ordered Mg0.75Zn0.25O (C2/c) / MACE-MPA-0 (machine-learned potential) / energy per atom referenced to the C2/m-ordered phase with 42% unlike pairs: -0.174 meV per atom
Lu3InN4 (Cmmm) / PET-MAD-S 1.6 (machine-learned potential) / energy per atom referenced to the C2/m-ordered phase with 42% unlike pairs: 0.553 meV per atom
ordered Sc0.75In0.25N (C2/m), C2/m chemical order, 46% hetero-pairs / PET-OMat-S (machine-learned potential) / energy per atom referenced to the C2/m-ordered phase with 42% unlike pairs: 10.51 meV per atom